Calculated properties

Task: estimate the PBEsol0 result for KBrCl2 [R-3m, rhombohedral] (+4.5% [1-100]/[0001] shear strain).
Answer: computed smallest direct gap 4.841 eV, energy relative to the unstrained cell 0.100 meV/atom and shear stress 0.019 GPa

Task: estimate the evGW@r2SCAN result for MgSn3O4 [Pmm2].
Answer: computed smallest direct gap 2.879 eV

Task: estimate the DFT-HSE06 result for Li2Be2PBi [P4mm, tetragonal].
Answer: computed smallest direct gap 1.143 eV

Q: What does DFT-HSE06 give for CaZrF6 [R-3, rhombohedral] (in the unit cell of CaTiF6)?
A: The computed smallest direct gap is 9.464 eV.

Measurements on CdGa2Se4 (I-4) find a smallest direct gap of 2.5 eV (direct, photoconductivity).
Task: estimate the DFT-HSE06 result for CdGa2Se4 [P-42m, tetragonal].
Answer: computed smallest direct gap 2.014 eV

Task: estimate the DFT-HSE06 result for Sc2InGa3N6 [P-3m1].
Answer: computed smallest direct gap 2.977 eV

Task: estimate the DFT-HSE06 result for Pb6CdS7 [I4/mmm].
Answer: computed smallest direct gap 1.244 eV

Q: What does DFT-HSE06 give for AlNbO4 [F-43m] (at 6 GPa)?
A: The computed smallest direct gap is 6.652 eV.